Formula	System	Method	Remark	Result
the (501)[010] symmetric tilt grain boundary in C11b WSi2	-	PBEsol	not checked against measurements	GB energy 1.568 J/m²
asymmetric [111] tilt grain boundary in fcc Cu with misorientation angle 38.2° and boundary planes (0 1 -1)/(-5 8 -3)	-	RPBE	not checked against measurements	GB energy 0.8 J/m²
Σ33 (441)[1-10] symmetric tilt grain boundary in CsCl-type RhAl	-	r²SCAN	not checked against measurements	GB energy 1.609 J/m²; interfacial excess volume per unit area 0.42 Å
asymmetric 44.4° grain boundary (1 -11 5)/(-1 -1 1) (Σ21) in CsCl-type NiAl	-	RPBE	not checked against measurements	GB energy 1.08 J/m²
Σ5 (310)[001] symmetric tilt grain boundary in bcc Mo	-	PBEsol	the same calculation in r2SCAN missed its lab check	GB energy 1.798 J/m²
Σ11 (441)/(-2-25)[1-10] asymmetric tilt grain boundary in fcc Ir	-	r²SCAN	this method missed its lab check	GB energy 1.451 J/m²; interfacial excess volume per unit area 0.26 Å
(21-31) twin interface in TaN (WC type)	-	PBEsol	not checked against measurements	GB energy 2.937 J/m²
Σ59 (553)[1-10] symmetric tilt grain boundary in fcc Ag	-	r²SCAN	this method missed its lab check	GB energy 0.473 J/m²; interfacial excess volume per unit area 0.32 Å
Σ65 (810)[001] symmetric tilt grain boundary in diamond-cubic Si	-	PBEsol	not checked against measurements	GB energy 0.613 J/m²
asymmetric (2 -1 -3)/(-3 1 -16) GB (θ = 82°) in Ru2Al3 with the Os2Al3 structure	-	RPBE	not checked against measurements	GB energy 1.46 J/m²
Σ5 (001) twist grain boundary in fluorite CoSi2	-	r²SCAN	not checked against measurements; a lower structure may exist	GB energy 1.319 J/m²; interfacial excess volume per unit area 0.15 Å
the asymmetric 61.9° grain boundary (1 -5 5)/(-7 -1 1) (Σ17) in L12 Ni3Si	-	PBEsol	not checked against measurements	GB energy 1.11 J/m²
asymmetric 61.9° grain boundary (1 -5 5)/(-7 -1 1) (Σ17) in fluorite NiSi2	-	PBEsol	not checked against measurements	GB energy 0.78 J/m²
the Σ19 (116)[1-10] symmetric tilt grain boundary in bcc Ta	-	RPBE	the same calculation in r2SCAN missed its lab check	GB energy 1.345 J/m²
the Σ5 (310)[001] symmetric tilt grain boundary in diamond-cubic C	-	r²SCAN	not checked against measurements	GB energy 2.683 J/m²; grain boundary excess volume per unit area 0.13 Å
Σ17 (223)[1-10] symmetric tilt grain boundary in L12 Al3Sc	-	r²SCAN	not checked against measurements	GB energy 0.82 J/m²; interfacial excess volume per unit area 0.25 Å
Σ89 (13 3 0)[001] symmetric tilt grain boundary in bcc W	-	RPBE	the same calculation in r2SCAN missed its lab check	GB energy 2.385 J/m²
the asymmetric 73° grain boundary (4 -1 -3)/(-2 1 15) in D023 Al3Zr	-	PBEsol	not checked against measurements	GB energy 1.23 J/m²
(31-41)-twin boundary in A3-structured Zr	-	RPBE	the same calculation in r2SCAN missed its lab check; a lower structure may exist; may depend on the cell's size; the boundary is a wide layer	GB energy 0.524 J/m²
(31-42)-twin boundary in A3-structured Os	-	RPBE	the same calculation in r2SCAN missed its lab check	GB energy 2.385 J/m²
the asymmetric 37° grain boundary (-4 -3 5)/(-1 0 1) in θ-CuAl2	-	RPBE	not checked against measurements; a lower structure may exist	GB energy 0.33 J/m²
fcc Au Σ33(225)/[1-10] symmetric tilt boundary	-	RPBE	the same calculation in r2SCAN missed its lab check; a lower structure may exist; may depend on the cell's size	GB energy 0.222 J/m²
the Σ3 (11 11 -1)/(115)[1-10] asymmetric tilt grain boundary in fcc Al	-	RPBE	the same calculation in r2SCAN missed its lab check	GB energy 0.279 J/m²
asymmetric 54.0° grain boundary (-2 -11 8)/(-4 -1 2) (Σ63) in fcc Rh	-	PBEsol	not checked against measurements	GB energy 1.78 J/m²
asymmetric 44.4° grain boundary (1 -11 5)/(-1 -1 1) (Σ21) in CsCl-type RuAl	-	RPBE	not checked against measurements	GB energy 1.61 J/m²
Σ = 3 (55-7)/(-1-13) asymmetrical tilt boundary about [1-10] in germanium with the diamond cubic structure	-	PBEsol	not checked against measurements; a lower structure may exist; may depend on the cell's size	GB energy 0.422 J/m²
the Σ9 (221)[1-10] symmetric tilt grain boundary in rock-salt MgO	-	HSE06	not checked against measurements	GB energy 2.241 J/m²
(33-64)[1-100] symmetric tilt GB in hcp Ru	-	r²SCAN	this method missed its lab check; a lower structure may exist; may depend on the cell's size	GB energy 2.14 J/m²; interfacial excess volume per unit area 0.24 Å
(30-34) twinning boundary in the WC-type phase of WC	-	PBEsol	not checked against measurements; a lower structure may exist	GB energy 3.486 J/m²
Sigma 17 (530)[001] symmetrical tilt GB in TiN with the NaCl structure	-	PBEsol	not checked against measurements	GB energy 2.239 J/m²
the (131) twin boundary in C54 TiSi2	with a the shortest axis and c the longest	RPBE	not checked against measurements	GB energy 0.501 J/m²
the (210) twin boundary in MnP-type NiSi	-	RPBE	not checked against measurements	GB energy 0.658 J/m²